First-principles data

Q: What does rev-vdW-DF2 give for the reaction Ru(CH2CHCHCH)(PhEt)* → Ru(PhEt)* + CH2CHCHCH* on Ru(10-15) (PhEt: ethylbenzene) (remark: this method puts whole depositions too far uphill)?
A: The ΔEr (each adsorbed species calculated separately) is -0.05 eV.

Q: What does r²SCAN+rVV10//rev-vdW-DF2 give for conversion of surface-bound cyclo[C(CHCH3)CHCHCHCHCH] to cyclo[C(CHCH2)CHCHCHCHCH] by O adatoms, with OH* as co-product, on Mo(110) (remark: not checked against measurements)?
A: The ΔEr (each adsorbed species calculated separately) is 0.41 eV.

Task: estimate the r²SCAN on r²SCAN+rVV10 geometries result for the reaction Si-N + HBr → Si-Br + H-N of one molecule with one Si-N bond in Si2N2O in the amorphous state (one representative 1.75 Å bond, attacked Si coordinated by 2 O and 2 N, leaving N by 3 Si at 131° and 132° to that bond) (remark: the same calculation in r2SCAN+rVV10 missed its lab check on reaction energies; a learned potential made the glass).
Answer: reaction energy relative to the gas-phase molecule and the pristine glass (negative = exothermic) 2.23 eV

Task: estimate the r²SCAN+rVV10 result for the etch step (*Si)2(*SiH)SiF + F2(g) → (*Si)2SiF2 + *SiHF (F2 breaking the Si-Si dimer bond) on H-terminated Si(100)-(2×1), one H per dimer atom (1.18 nm² supercell) (remark: not checked against measurements).
Answer: ΔE_rxn (separated reactants → product) -8.21 eV and ΔE (separated reactants → product, best site) -8.27 eV

Task: estimate the r²SCAN+rVV10//rev-vdW-DF2 result for dissociation of adsorbed cyclo[CH(SiI2)CHCHCHCH] into cyclo[CH(SiI)CHCHCHCH]* and I* on Ni/Si-terminated NiSi(111) (remark: not checked against measurements).
Answer: ΔEr (each adsorbed species calculated separately) -0.44 eV

Q: What does ωB97M-V//r²SCAN+rVV10 give for the reaction O-H* + HfCpCl3 → O-HfCl3* + CpH (HfCpCl3 = trichloro(cyclopentadienyl)hafnium) at a full inhibitor layer of (dimethylamino)trimethylsilane (bound by SiMe3(NMe2) + H* → SiC3H9* + C2H7N; 2.8 per nm²) on amorphous SiO2 with 4.1 OH/nm² (surface cell area 1.45 nm²) (remark: not checked against measurements; one patch of a glass that a learned potential made; the slab has a lower form)?
A: The ΔEr for forming the adsorbed products from the non-interacting reactants is 1.43 eV and the overall reaction energy, separated reactants to separated products is 0.32 eV.

Q: What does optB88-vdW//rev-vdW-DF2 give for the decomposition of surface-bound CCN to surface-bound C2 and nitrogen adatom on Rh(111) (remark: not checked against measurements)?
A: The ΔEr (each adsorbed species calculated separately) is 0.37 eV.

Task: estimate the optB88-vdW//r²SCAN+rVV10 result for the reaction [C4H7O2]* + MoO2Cl2 → Cl* + [C4H7O2]MoO2Cl at a full inhibitor layer of butanoic acid (bound by nPrCOOH + NH2* → C4H7O2* + NH3; 4.3 per nm²), less one molecule per cell, on a-Si3N4 slab terminated by NH2 (4.3 nm⁻²) and NH (4.3 nm⁻²) (surface cell area 1.16 nm²) (remark: not checked against measurements; its edge-sharing tetrahedra may be unusually reactive; one patch of a glass that a learned potential made; the slab has a lower form).
Answer: ΔEr for forming the adsorbed products from the non-interacting reactants -0.25 eV and overall reaction energy, separated reactants to separated products 0.78 eV

Q: What does r²SCAN+rVV10//rev-vdW-DF2 give for the reaction CH3CH2CH2* → CH3CHCH2* + H* on Ir(211) (remark: not checked against measurements)?
A: The ΔEr (each adsorbed species calculated separately) is -0.80 eV.

Q: What does RPBE//rev-vdW-DF2 give for splitting of CCHCCHC* into co-products CCHC* and CHC* on the (111) face of nickel (remark: not checked against measurements)?
A: The ΔEr (each adsorbed species calculated separately) is 0.51 eV.

Task: estimate the optB88-vdW//r²SCAN+rVV10 result for the reaction APTES → C9H22NO3Si* + H* (by C-H scission; APTES = (3-aminopropyl)triethoxysilane) on bare W(110) slab (surface cell area 1.13 nm²) (remark: not checked against measurements).
Answer: E(adsorbed products) − E(separated reactants), with the surface annealed -3.04 eV

Task: estimate the rev-vdW-DF2 result for the reaction Hf(CH3NCH2)(N(CH3)2)3* → Hf(N(CH3)2)3* + CH3NCH2* on Hf/N-terminated HfN(100) (remark: this method puts whole depositions too far uphill; the program warned about an electronic state).
Answer: ΔEr (each adsorbed species calculated separately) 0.69 eV

Q: What does RPBE//rev-vdW-DF2 give for the reaction CH3N(CH2)CH3* → CH3N(CH)CH3* + H* on Al-terminated Al3Ti(110) (remark: not checked against measurements)?
A: The ΔEr (each adsorbed species calculated separately) is 0.89 eV.

Task: estimate the optB88-vdW//r²SCAN+rVV10 result for the reaction WCl5 → WCl4* + Cl* on amorphous HfO2 with 6.7 OH/nm² (surface cell area 1.19 nm²) (remark: not checked against measurements; one patch of a glass that a learned potential made; other bonds change too).
Answer: ΔEr for forming the adsorbed products from the non-interacting reactants -3.30 eV

Task: estimate the rev-vdW-DF2 result for the reaction cyclo[CCHCHCHCHCH]* → cyclo[CCCHCHCHCH]* + H* on Si-terminated TiSi(210) (axes b < c < a) (remark: not checked against measurements).
Answer: ΔEr (each adsorbed species calculated separately) 0.36 eV

Q: What does rev-vdW-DF2 on r²SCAN+rVV10 geometries give for the reaction Ti-O + NH3 → Ti-NH2 + H-O of one molecule with one Ti-O bond in TiO2 in the amorphous state (single reaction site picked for a low TS: breaking bond 1.92 Å, first shell of attacked Ti 5 O, first shell of leaving O 3 Ti, angles to the bond at leaving atom 105° and 114°) (remark: the same calculation in r2SCAN+rVV10 missed its lab check on reaction energies; a learned potential made the glass; other bonds change too; the search is unsure in glasses with a metal; the attacked bond doesn't fully break)?
A: The reaction energy relative to the gas-phase molecule and the pristine glass (negative = exothermic) is 0.26 eV.